| crystal | space group | theory | reciprocal of the direction-averaged inverse hole effective mass [m0] | Voigt–Reuss–Hill shear modulus [GPa] | Hill-averaged Young's modulus [GPa] | C11 [GPa] | C12 [GPa] |
|---|---|---|---|---|---|---|---|
| ScGa2AlO6 | R3 | LDA | 1.970 | 102.0 | 266.3 | 393.0 | 184.2 |